Task: estimate the TASK result for an O vacancy near the interface of amorphous La2O3 on amorphous SiO2 (1.5 Å into the amorphous La2O3 from interface 2, at a site bonded to 4 La) (remark: one site in one model; a nearby site is lower; a lower state of another sort isn't counted; not converged with the cell's size; a lower structure may be missing; the same calculation in HSE06 missed its lab check).
Answer: defect level (+2/+1) above EV of a-La2O3 3.10 eV

Q: What does HSE06 give for V_O with 2 added H near the a-La2O3/a-HfO2 interface (distance from interface 1 into the amorphous HfO2: 0.5 Å) (remark: one site in one model; the passivant doesn't stay bonded at the defect; includes a wider rearrangement of the stack; its depth differs with its charge; this method missed its lab check)?
A: The defect level (+4/+2) above EV of a-La2O3 is 2.31 eV.